Q: What does r2SCANh give for Ag2HgGeTeSSe2 (P1, triclinic) (remark: doubtful: it includes the strain energy of another functional's geometry)?
A: The energy relative to the composition-weighted average of Ag2HgGeS2Se2 and Ag2HgGeTe2Se2 in their C2 forms is 6.522 meV atom⁻¹.